Within LAK on r²SCAN geometries, a Ga atom (neighbours O at 1.80, 1.82 and 1.84 Å; nearest metal Zn at 2.77 Å; 1.89 Å from the defect) with the most spin in its sphere at an O vacancy (charge +1; the missing O was bonded to 2 Ga and 2 Zn; nearest metals Ga at 1.9 Å, Zn at 1.9 Å, Zn at 2.5 Å, Zn at 3.0 Å and Ga at 3.1 Å) in amorphous Ga-Zn oxide (Ga:Zn = 1:1) (remark: a learned potential made the glass; this form is never the stable one in HSE06) is found to have a s-like net spin within the atom's PAW radius of 0.049 electrons, a p-orbital spin population in the atom's PAW sphere of 0.061 electrons and a d-orbital spin population in the atom's PAW sphere of 0.015 electrons.
An H atom (neighbours Zn at 1.72 Å (which has 4 O), Zn at 1.87 Å (4 O); nearest O at 2.23 and 2.31 Å) with the most spin in its sphere at interstitial H (charge 0; as H on metal; nearest metals Zn at 1.7 Å, Zn at 1.9 Å, Zn at 2.5 Å, Zn at 3.1 Å and Zn at 3.1 Å) in amorphous InZnO_x (In/Zn = 1/1) was studied in LAK on r²SCAN geometries (remark: a learned potential made the glass; the structure isn't a minimum in HSE06; this form is never the stable one in HSE06), where its s-like net spin within the atom's PAW radius equals 0.206 electrons.
Within HSE06 on r²SCAN geometries, a Zn atom (neighbours O at 1.92, 1.97, 2.01 and 2.12 Å; nearest metal Ga at 2.80 Å; 1.83 Å from the defect) at an O vacancy (charge +1; the missing O was bonded to 1 In, 1 Ga and 1 Zn; nearest metals Ga at 1.6 Å, Zn at 1.8 Å, In at 2.0 Å, Zn at 3.4 Å and In at 3.4 Å) in non-crystalline InGaZnO₄ formed by cooling at 3 kelvin per picosecond (remark: a learned potential made the glass; this form is never the stable one in HSE06) is found to have a s-like net spin within the atom's PAW radius of 0.006 electrons, a p-orbital spin population in the atom's PAW sphere of 0.006 electrons and a d-orbital spin population in the atom's PAW sphere of 0.004 electrons.
A Zn atom (neighbours O at 1.92, 1.96, 1.96 and 2.07 Å; H at 1.79 Å; nearest metal Zn at 2.93 Å; 1.79 Å from the defect) at interstitial H (charge 0; as H on metal; nearest metals Zn at 1.7 Å, Zn at 1.8 Å, In at 2.3 Å, In at 2.7 Å and Zn at 3.5 Å) in amorphous In-Zn oxide (In:Zn = 1:2) was studied in LAK on r²SCAN geometries (remark: a learned potential made the glass; this form is never the stable one in HSE06), where its s-like net spin within the atom's PAW radius equals -0.010 electrons, its p-orbital spin population in the atom's PAW sphere equals -0.009 electrons and its d-orbital spin population in the atom's PAW sphere equals 0.069 electrons.
An In atom (neighbours O at 2.11, 2.12, 2.17, 2.24 and 2.31 Å; nearest metal In at 3.27 Å; 2.46 Å from the defect) at an O vacancy (charge +1; the missing O was bonded to 2 In and 2 Zn; nearest metals Zn at 1.9 Å, In at 2.0 Å, In at 2.5 Å, Zn at 3.0 Å and Ga at 3.4 Å) in amorphous In-Ga-Zn-O (In:Ga:Zn = 1:1:2) was studied in HSE06 on r²SCAN geometries (remark: a learned potential made the glass; this form is never the stable one in HSE06), where its s-like net spin within the atom's PAW radius equals 0.005 electrons, its p-orbital spin population in the atom's PAW sphere equals 0.005 electrons and its d-orbital spin population in the atom's PAW sphere equals 0.003 electrons.
Within LAK on r²SCAN geometries, an In atom (neighbours O at 2.12, 2.14, 2.18, 2.19, 2.20 and 2.28 Å; nearest metal In at 3.13 Å; 2.72 Å from the defect) at interstitial H (charge 0; as H on metal; nearest metals Zn at 1.7 Å, In at 2.7 Å, In at 2.7 Å, In at 2.8 Å and In at 3.0 Å) in amorphous In-Ga-Zn-O (In:Ga:Zn = 4:1:1) (remark: a learned potential made the glass; this form is never the stable one in HSE06) is found to have a s-like net spin within the atom's PAW radius of -0.003 electrons, a p-orbital spin population in the atom's PAW sphere of -0.004 electrons and a d-orbital spin population in the atom's PAW sphere of -0.001 electrons.
A Ga atom (neighbours O at 1.90, 1.91, 1.93, 1.95 and 1.96 Å; nearest metal Ga at 2.89 Å; 4.76 Å from the defect) at an O vacancy holding one H (charge 0; as H on metal; the missing O was bonded to 2 Ga and 1 Zn; nearest metals Ga at 1.9 Å, Ga at 2.0 Å, Zn at 2.3 Å, Ga at 3.2 Å and Ga at 3.3 Å) in amorphous GaZnO_x (Ga/Zn = 5/1) was studied in LAK on r²SCAN geometries (remark: a learned potential made the glass; it may ionize in a larger cell; this form is never the stable one in HSE06), where its s-like net spin within the atom's PAW radius equals 0.002 electrons, its p-orbital spin population in the atom's PAW sphere equals 0.000 electrons and its d-orbital spin population in the atom's PAW sphere equals 0.000 electrons.
Within r2SCAN, an O atom (neighbours Ga at 1.81 Å (which has 3 O), Zn at 2.01 Å (5 O), Zn at 2.03 Å (4 O), Zn at 2.42 Å (5 O); 2.6 Å from the defect) at an O vacancy (charge +1; the missing O was bonded to 2 In and 1 Ga; nearest metals Ga at 1.6 Å, In at 2.0 Å, Zn at 3.2 Å, Zn at 3.3 Å and In at 3.3 Å) in amorphous In-Ga-Zn-O (In:Ga:Zn = 5:1:6) (remark: a learned potential made the glass; this form is never the stable one in HSE06) is found to have a s-like net spin within the atom's PAW radius of 0.002 electrons and a p-orbital spin population in the atom's PAW sphere of 0.057 electrons.
Within r2SCAN, an O atom (neighbours Ga at 1.83 Å (which has 4 O), Ga at 1.85 Å (3 O), Zn at 2.04 Å (4 O); 2.93 Å from the defect) at an O vacancy (charge +1; the missing O was bonded to 1 In and 2 Ga; nearest metals Ga at 1.8 Å, Ga at 2.3 Å, In at 3.3 Å, In at 3.3 Å and Ga at 3.5 Å) in amorphous In-Ga-Zn-O (In:Ga:Zn = 1:2:1) (remark: a learned potential made the glass; this form is never the stable one in HSE06) is found to have a s-like net spin within the atom's PAW radius of 0.005 electrons and a p-orbital spin population in the atom's PAW sphere of 0.048 electrons.
A Ga atom (neighbours O at 1.82, 1.84, 1.88 and 1.88 Å; nearest metal Zn at 3.01 Å; 2.92 Å from the defect) at interstitial H (charge 0; as H on metal; nearest metals Zn at 1.8 Å, Ga at 2.6 Å, Ga at 2.7 Å, Ga at 2.9 Å and Zn at 3.1 Å) in amorphous In-Ga-Zn-O (In:Ga:Zn = 2:3:1) was studied in r2SCAN (remark: a learned potential made the glass; this form is never the stable one in HSE06), where its s-like net spin within the atom's PAW radius equals -0.001 electrons, its p-orbital spin population in the atom's PAW sphere equals -0.002 electrons and its d-orbital spin population in the atom's PAW sphere equals 0.000 electrons.
An In atom (neighbours O at 2.08, 2.12, 2.15 and 2.28 Å; nearest metal Ga at 3.06 Å; 1.82 Å from the defect) with the most spin in its sphere at an O vacancy (charge +1; the missing O was bonded to 3 In; nearest metals In at 1.8 Å, In at 2.1 Å, In at 2.3 Å, In at 3.1 Å and Ga at 3.3 Å) in amorphous In-Ga-Zn-O (In:Ga:Zn = 2:1:1) was studied in HSE06 on r²SCAN geometries (remark: a learned potential made the glass; it may ionize in a larger cell; this form is never the stable one in HSE06), where its s-like net spin within the atom's PAW radius equals 0.122 electrons, its p-orbital spin population in the atom's PAW sphere equals 0.063 electrons and its d-orbital spin population in the atom's PAW sphere equals 0.006 electrons.
An O atom (neighbours Ga at 1.78 Å (which has 3 O), Ga at 1.90 Å (5 O), In at 2.20 Å (5 O); 2.95 Å from the defect) at an O vacancy (charge +1; the missing O was bonded to 1 In and 2 Ga; nearest metals Ga at 1.5 Å, Ga at 1.8 Å, In at 2.2 Å, Ga at 3.4 Å and In at 3.4 Å) in amorphous In-Ga-Zn-O (In:Ga:Zn = 1:4:1) was studied in HSE06 on r²SCAN geometries (remark: a learned potential made the glass; this form is never the stable one in HSE06), where its s-like net spin within the atom's PAW radius equals 0.004 electrons and its p-orbital spin population in the atom's PAW sphere equals 0.070 electrons.
An O atom (neighbours Ga at 1.84 Å (which has 4 O), Ga at 1.88 Å (3 O), Ga at 2.18 Å (5 O); 2.96 Å from the defect) at an O vacancy (charge +1; the missing O was bonded to 3 Ga; nearest metals Ga at 1.7 Å, Ga at 1.9 Å, Ga at 2.2 Å, Ga at 3.4 Å and Ga at 3.5 Å) in amorphous In-Ga-Zn oxide (In:Ga:Zn = 1:3:2) was studied in LAK on r²SCAN geometries (remark: a learned potential made the glass; this form is never the stable one in HSE06), where its s-like net spin within the atom's PAW radius equals 0.006 electrons and its p-orbital spin population in the atom's PAW sphere equals 0.088 electrons.
Within HSE06 on r²SCAN geometries, a Ga atom (neighbours O at 1.82, 1.83, 1.91 and 2.21 Å; nearest metal Zn at 3.02 Å; 1.85 Å from the defect) at an O vacancy (charge +1; the missing O was bonded to 1 Ga and 2 Zn; nearest metals Zn at 1.8 Å, Ga at 1.8 Å, Ga at 2.8 Å, Zn at 2.9 Å and Zn at 3.4 Å) in amorphous In-Ga-Zn oxide (In:Ga:Zn = 1:3:6) (remark: a learned potential made the glass; it may ionize in a larger cell; this form is never the stable one in HSE06) is found to have a s-like net spin within the atom's PAW radius of 0.046 electrons, a p-orbital spin population in the atom's PAW sphere of 0.054 electrons and a d-orbital spin population in the atom's PAW sphere of 0.009 electrons.
An In atom (neighbours O at 2.02, 2.10, 2.20, 2.21 and 2.26 Å; nearest metal Ga at 3.16 Å; 2.41 Å from the defect) at an O vacancy (charge +1; the missing O was bonded to 3 In and 1 Ga; nearest metals Ga at 1.9 Å, In at 2.1 Å, In at 2.4 Å, In at 2.5 Å and In at 3.7 Å) in amorphous In-Ga oxide (In:Ga = 3:1) was studied in r2SCAN (remark: a learned potential made the glass; this form is never the stable one in HSE06), where its s-like net spin within the atom's PAW radius equals 0.002 electrons, its p-orbital spin population in the atom's PAW sphere equals 0.000 electrons and its d-orbital spin population in the atom's PAW sphere equals 0.002 electrons.
An O atom (neighbours Zn at 2.01 Å (which has 4 O), Zn at 2.03 Å (4 O), Zn at 2.06 Å (5 O), In at 2.24 Å (4 O), Zn at 2.29 Å (5 O); 3.38 Å from the defect) at an O vacancy (charge +1; the missing O was bonded to 2 In and 2 Zn; nearest metals In at 1.8 Å, Zn at 2.3 Å, In at 2.6 Å, Zn at 3.2 Å and Zn at 3.3 Å) in amorphous InZnO_x (In/Zn = 1/3) was studied in r2SCAN (remark: a learned potential made the glass; it may ionize in a larger cell; this form is never the stable one in HSE06), where its s-like net spin within the atom's PAW radius equals 0.004 electrons and its p-orbital spin population in the atom's PAW sphere equals 0.035 electrons.
An O atom (neighbours Ga at 1.83 Å (which has 4 O), Ga at 1.87 Å (3 O), Zn at 2.07 Å (5 O); 3.2 Å from the defect) at an O vacancy (charge +1; the missing O was bonded to 2 Ga and 2 Zn; nearest metals Zn at 1.7 Å, Ga at 1.8 Å, Ga at 2.2 Å, Zn at 2.9 Å and Ga at 3.6 Å) in amorphous GaZnO_x (Ga/Zn = 1/2) was studied in LAK on r²SCAN geometries (remark: a learned potential made the glass; this form is never the stable one in HSE06), where its s-like net spin within the atom's PAW radius equals 0.005 electrons and its p-orbital spin population in the atom's PAW sphere equals 0.065 electrons.
Within LAK on r²SCAN geometries, an In atom (neighbours O at 2.07, 2.17, 2.17, 2.17 and 2.29 Å; nearest metal Zn at 3.19 Å; 4.63 Å from the defect) at an O vacancy (charge +1; the missing O was bonded to 4 In; nearest metals In at 2.0 Å, In at 2.4 Å, In at 2.6 Å, In at 2.6 Å and Zn at 3.3 Å) in amorphous In-Ga-Zn-O (In:Ga:Zn = 5:1:3) (remark: a learned potential made the glass; it may ionize in a larger cell) is found to have a s-like net spin within the atom's PAW radius of 0.004 electrons, a p-orbital spin population in the atom's PAW sphere of 0.003 electrons and a d-orbital spin population in the atom's PAW sphere of 0.001 electrons.
Within HSE06 on r²SCAN geometries, an In atom (neighbours O at 2.00, 2.07, 2.12, 2.15, 2.34 and 2.45 Å; nearest metal In at 2.96 Å; 5.21 Å from the defect) at an O vacancy (charge +1; the missing O was bonded to 2 In and 1 Ga; nearest metals Ga at 1.8 Å, In at 2.2 Å, In at 2.6 Å, In at 3.2 Å and In at 3.4 Å) in amorphous InGaO_x (In/Ga = 2/1) (remark: a learned potential made the glass; it may ionize in a larger cell; this form is never the stable one in HSE06) is found to have a s-like net spin within the atom's PAW radius of 0.004 electrons, a p-orbital spin population in the atom's PAW sphere of 0.002 electrons and a d-orbital spin population in the atom's PAW sphere of 0.001 electrons.
A Ga atom (neighbours O at 1.81, 1.83, 1.86 and 1.94 Å; nearest metal In at 2.98 Å; 5.4 Å from the defect) at an O vacancy holding one H (charge 0; as H on metal; the missing O was bonded to 3 In; nearest metals In at 2.0 Å, In at 2.2 Å, In at 2.4 Å, Zn at 3.4 Å and Zn at 3.5 Å) in amorphous In-Ga-Zn oxide (In:Ga:Zn = 3:1:2) was studied in LAK on r²SCAN geometries (remark: a learned potential made the glass; it may ionize in a larger cell; this form is never the stable one in HSE06), where its s-like net spin within the atom's PAW radius equals 0.006 electrons, its p-orbital spin population in the atom's PAW sphere equals 0.004 electrons and its d-orbital spin population in the atom's PAW sphere equals 0.001 electrons.
A Ga atom (neighbours O at 1.88, 1.91 and 1.97 Å; nearest metal Ga at 2.81 Å; 1.73 Å from the defect) with the most spin in its sphere at an O vacancy (charge +1; the missing O was bonded to 3 Ga; nearest metals Ga at 1.7 Å, Ga at 2.3 Å, Ga at 3.1 Å, Ga at 3.3 Å and Ga at 3.6 Å) in a-Ga₂O₃ was studied in LAK on r²SCAN geometries (remark: a learned potential made the glass; this form is never the stable one in HSE06), where its s-like net spin within the atom's PAW radius equals 0.213 electrons, its p-orbital spin population in the atom's PAW sphere equals 0.139 electrons and its d-orbital spin population in the atom's PAW sphere equals -0.006 electrons.
An O atom (neighbours In at 2.14 Å (which has 5 O), In at 2.14 Å (5 O), In at 2.22 Å (5 O); 2.38 Å from the defect) at an O vacancy (charge +1; the missing O was bonded to 4 In; nearest metals In at 1.9 Å, In at 2.2 Å, In at 2.2 Å, In at 2.7 Å and In at 4.0 Å) in amorphous In2O3 was studied in r2SCAN (remark: a learned potential made the glass; it may ionize in a larger cell; this form is never the stable one in HSE06), where its s-like net spin within the atom's PAW radius equals 0.003 electrons and its p-orbital spin population in the atom's PAW sphere equals 0.040 electrons.
An O atom (neighbours Zn at 1.93 Å (which has 3 O), Zn at 1.94 Å (4 O), Zn at 1.98 Å (4 O), Zn at 2.00 Å (5 O); H at 2.22 Å; 2.22 Å from the defect) at an O vacancy holding two H (charge +1; as two H on metals; the missing O was bonded to 1 In and 3 Zn; nearest metals Zn at 1.8 Å, Zn at 1.9 Å, Zn at 2.1 Å, In at 2.6 Å and Ga at 3.2 Å) in amorphous In-Ga-Zn-O (In:Ga:Zn = 1:1:4) was studied in HSE06 on r²SCAN geometries (remark: a learned potential made the glass; this form is never the stable one in HSE06), where its s-like net spin within the atom's PAW radius equals 0.006 electrons and its p-orbital spin population in the atom's PAW sphere equals 0.152 electrons.
Within HSE06 on r²SCAN geometries, an O atom (neighbours Ga at 1.82 Å (which has 3 O), Ga at 1.88 Å (4 O), Zn at 2.01 Å (4 O); 1.62 Å from the defect) at an O vacancy (charge +1; the missing O was bonded to 3 Ga; nearest metals Ga at 1.5 Å, Ga at 2.2 Å, Ga at 2.6 Å, Zn at 3.3 Å and Ga at 3.3 Å) in amorphous Ga-Zn oxide (Ga:Zn = 2:1) (remark: a learned potential made the glass; this form is never the stable one in HSE06) is found to have a s-like net spin within the atom's PAW radius of 0.006 electrons and a p-orbital spin population in the atom's PAW sphere of 0.047 electrons.